Calculated properties

Formula & Space group & Case & Method & Result \\
\hline
(112̄0) Sr₂PdAl surface & R3m, rhombohedral & 8.7 Å thick film & r2SCAN & average nearest-neighbor distance ⟨dNN⟩ 2.800 Å; film thickness (nucleus to nucleus) 6.690 Å; min. internuclear distance 2.420 Å \\
(110) CaY₂Pd surface & P4/mmm, tetragonal & 5.0 Å thick film & r2SCAN & average nearest-neighbor distance ⟨dNN⟩ 2.967 Å; film thickness (nucleus to nucleus) 2.594 Å; min. internuclear distance 2.749 Å \\
Ce₂In & - & (112̄0) thin film, ~8 Å thick, outermost Ce replaced by La & PBEsol & average nearest-neighbor distance ⟨dNN⟩ 3.049 Å; separation of the outermost nuclei along the surface normal 5.978 Å; distance from a substituted site to the nearest host atom in the film 3.186 Å \\
GeSbTe₃ & R3m, rhombohedral & ultrathin sheet, 2-layer slab & r2SCAN+rVV10 & average nearest-neighbor distance ⟨dNN⟩ 2.918 Å; separation of the outermost nuclei along the surface normal 17.84 Å; mean layer spacing 10.53 Å \\